Simulation summary

Q: What does r²SCAN give for BiPdLa (P4/nmm)?
A: The magnetic moment per atom is 0.00 μ_B/atom.